Simulation summary

| formula | symmetry | case | functional | remark | result |
|---|---|---|---|---|---|
| CuMg₂TeO₆ | #1 | neutral vacant O site (site 5 of 6), 30 atoms per supercell | DFT-PBEsol | - | total spin magnetic moment of the cell 3 μB; maximum local spin moment 0.632 μB |
| Mg8In | I4/mmm | neutral N interstitial, 27-atom cell | DFT-PBEsol | - | N(E) within ~0.4 eV of EF 0.412 states/eV per atom |
| Mg7Zn | P3m1 | neutral Mg-on-Zn antisite, 72-atom cell, Mg-rich | SevenNet-l3i5 (machine-learned potential) | - | ΔEf 0.01 eV |
| CsCl-type potassium fluoride(110) slab | - | 9.0-Å-thick slab | DFT (r2SCAN) | - | γ_surf 0.38 J/m² |
| CsCuS | Cmcm | P substituting for S, 1 in 12 | SOGGA | doubtful: it includes the strain energy of another functional's geometry | substitution energy E_sub 2.32 eV |
| Co₂Fe₉Mn | #123 | neutral Mn antisite on the Fe site (site 4 of 4), 24-atom supercell, elemental reference states | BEEF-vdW | doubtful: it includes the strain energy of another functional's geometry | ΔEf 0.49 eV |
| TaNb2AlB8 | P6/mmm | Ti substituting for Ta, 1 in 4 | hybrid DFT (HSE06) | - | substitution energy E_sub -1.52 eV |
| Mn₃RhTe₈ | #166 | two-dimensional structure, layer count 1 | rVV10 | - | E_form -0.08 eV/atom |
| Ir₂Ba₂BGe₂ | #12 | neutral B antisite on the Ir site, 28-atom supercell, elemental reference states | r2SCAN-L | doubtful: it includes the strain energy of another functional's geometry | ΔEf 2.25 eV |
| ZrHfSbAs | #186 | substitutional Nb on the Zr site, 1/8 substitution | r2SCAN+SOC | - | N(E) within ~0.4 eV of EF 0.293 states/eV per atom |
| Ag4Cu5 | P3m1 | Au substituting for Ag (site 3 of 4), 3.57% Au | DFT (r2SCAN) | - | N(E) within ~0.4 eV of EF 0.280 states/eV per atom |
| ZnCo₂Hf₂(010) slab | #71 | 10.3-Å-thick slab | DFT (r2SCAN) | - | mean nearest-neighbour (NN) spacing 2.392 Å; z_max − z_min of the slab's atomic positions 9.541 Å; shortest interatomic distance d_min 2.140 Å |
| Sc₆Mg₂C | #225 | neutral interstitial N, 36 atoms per supercell | DFT (LDA) | doubtful: the average over energy may be far from the value at the Fermi level itself, and can even change the other way | N(E) within ~0.4 eV of EF 1.163 states/eV per atom |
| AgCuLiCsBr₄ | #5 | - | DFT-PBEsol | doubtful: two programs disagree under PBEsol | volume 31.1 Å3/atom |
| Ta2CS2 | - | Nb substituting for Ta in a sheet, 1 in 14 | DFT-PBEsol | - | E_vac − EF 5.39 eV |
| Al₃GaN₂P₂ | #156 | - | PET-OMAD-S (machine-learned potential) | - | second-order elastic constant C44 48.15 GPa; VRH Poisson's ratio 0.305; empirical Vickers hardness estimate 7.473 GPa; polycrystalline longitudinal sound velocity 7.338 km s⁻¹; transverse elastic wave velocity in the polycrystal 3.885 km s⁻¹; Debye temperature (elastic) 521.5 K |
| stannite CZGS | - | substitutional In on the Zn site, 1/5 substitution | r2SCAN+rVV10 | - | substitution energy E_sub 1.52 eV |
| CuCo₈Sc₃ | #8 | substitutional Ru on the Co site (site 2 of 4), 1/24 substitution | DFT (r2SCAN) | - | N(E) within ~0.4 eV of EF 0.816 states/eV per atom; spin polarisation in the vicinity of the Fermi level -55.57 %; total spin magnetic moment of the cell 31.65 μB; maximum local spin moment 1.798 μB |
| Zn₂Cu₂Mg₃P₄ | #164 | substitutional Au on the Zn site, 1/8 substitution | r2SCAN+SOC | - | N(E) within ~0.4 eV of EF 0.081 states/eV per atom |
| PbMgBa₆O₂ | #225 | - | SevenNet-0 (machine-learned potential) | - | volume 35.1 Å3/atom |
| AlCuNiZr | #187 | substitutional Hf on the Zr site (8-fold site), 1/8 substitution | WC | doubtful: it includes the strain energy of another functional's geometry | substitution energy E_sub -0.01 eV |
| MgRuIrGe | F-43m | (110) surface, 4.3 Å film | DFT-PBEsol | - | N(E) within ~0.2 eV of EF 1.397 states/eV per atom |
| Zn₃AsPO₈ | #1 | - | PBEsol+U | - | static dielectric constant 9.5 |
| Ni₄SrO₈ | #166 | substitutional Ge on the O site (site 2 of 2), 1/16 substitution | DFT (r2SCAN) | doubtful | substitution energy E_sub 0.12 eV |